TlTaSe3 [Pnma, #62] was studied in HSE06+D3, where its calculated band gap equals 0.48 eV.

Within r²SCAN+U, harmonic, Na2CuGaO4 [P2/m] (element: Ga) is found to have a lowest optical phonon at Γ (negative if imaginary) by r2SCAN+U of 112 cm⁻¹, a highest phonon at Γ without the LO shift by r2SCAN+U of 631 cm⁻¹, a lowest phonon among the waves that double the cell (negative if imaginary) by r2SCAN+U of 77 cm⁻¹, a most imaginary phonon (negative, or 0 if there is none) by r2SCAN+U of 0 cm⁻¹, a top of the phonon spectrum by r2SCAN+U of 648 cm⁻¹ and a mean phonon frequency by r2SCAN+U of 329 cm⁻¹.